* half-Heusler TiNiGe in F-43m: MACE-MPA-0+D3(BJ) (machine-learned potential) bulk modulus 149 GPa
* HfZr3Au2 in P4mm, (110) surface, 4.6 Å film: r2SCAN mean distance to the nearest neighbour 2.815 Å, distance between the film's outermost nuclei 2.732 Å, shortest distance between two atoms 2.768 Å
* PtSbSe in P3m1, (11-20) surface, 3.9 Å film: HSE06 (remark: doubtful) work function 4.97 eV
* Mg5Pd6Sn in No. 10, Au on the Pd site (next to 7 Mg, 6 Pd and 1 Sn), substitution level 1/12: r2SCAN density of states within about 0.4 eV of the Fermi level 0.353 states/eV per atom
* BaPtTe (11-20) surface in No. 194, t_film = 4.6 Å: r2SCAN ionization potential 2.91 eV
* DyCo2Ge2 in No. 139: HSEsol calculated band gap 0.00 eV
* MgRhIn2 in No. 63: optB88-vdW density of states within about 0.4 eV of the Fermi level 0.385 states/eV per atom
* mercury dibromide in No. 164, neutral Cu interstitial, cell size N_atoms = 27: r2SCAN+D3(BJ) (remark: doubtful: the moment doesn't fit the electron count, so bands are partly filled on this k-mesh) net spin moment of the cell 0.750 μB, largest spin moment on one atom 0.227 μB